Calculated properties

DFT (LDA) predicts that TaW5N6 (space group C2/m) has an average distance from the W site to its 6 nearest neighbors of 2.172 Å.

DFT-PBEsol gives HfW3O8 (space group C2/m, no. 12) an average distance from the W site to its 6 nearest neighbors of 2.014 Å.

DFT-PBEsol gives ZrWSe2Te2 (space group P2/m, no. 10) an average distance from the W site to its 6 nearest neighbors of 2.627 Å.

DFT-PBE gives Hf2W5N7 (space group C2/m) an average distance from the W site to its 6 nearest neighbors of 2.212 Å.

DFT-PBEsol predicts that HfTiNbWN4 (space group P2/m, no. 10) has an average distance from the W site to its 6 nearest neighbors of 2.209 Å.

DFT-PBE gives W2SiGeO8 (space group Pm) an average distance from the W site to its 6 nearest neighbors of 2.036 Å.

DFT-PBE predicts that CoNi2WO6 (space group R3, no. 146) (remark: doubtful) has an average distance from the W site to its 6 nearest neighbors of 1.958 Å.

PBE+D3(BJ) predicts that ordered WS1.75Se0.25 (space group Pm, no. 6) has an average distance from the W site to its 6 nearest neighbors of 2.424 Å.

DFT-PBEsol gives Hf2W2NbN5 (space group Cm, no. 8) an average distance from the W site to its 6 nearest neighbors of 2.215 Å.

DFT-PBE gives TaWCN (space group Cm, no. 8) an average distance from the W site to its 6 nearest neighbors of 2.222 Å.